At the DD-r2SCANH level, orthorhombic Ba₂MgS₃ (Immm) shows a calculated smallest direct gap of 3.619 eV.